Calculated properties

PBE0-D3(BJ) gives the gas-phase reaction MoF5(SH) → MoF5 + SH a Mo-S bond length to the leaving ligand in the reactant of 2.337 Å, a total Wiberg-Mayer bond order to the dissociating ligand of 1.17, a relaxed force constant (1/compliance constant) of the scissile bond of 223 N/m, a QTAIM charge of the leaving ligand in the reactant of -0.17 e and a bond snapping energy (electronic, unrelaxed fragments) of 233 kJ mol⁻¹.